Calculated properties

| crystal | system | method | remark | Bader net atomic charge (NAC) of Zr [e] | net Bader charge of all ligands [e] | distance the Zr atom is displaced outwards [Å] | smallest bond length linking the zirconium atom to the surface [Å] | number of bonds anchoring the zirconium atom to the surface that remain |
|---|---|---|---|---|---|---|---|---|
| fluorinated (-111) facet of m-ZrO2 carrying 18.0 F per square nanometre | top Zr atom (originally bonded to 6 F; already out on the surface, 6.4 Å from its lattice site) carrying 4 OH (the surface has 4 F fewer), rebuilt surface structure, A_cell = 1.33 nm² | r2SCAN+rVV10 | a state may be metastable; the surface has many rebuilt forms, and lower ones may exist; the surface is metastable, as it has a lower form | 2.74 | -2.60 | -0.78 | 2.35 | 1 |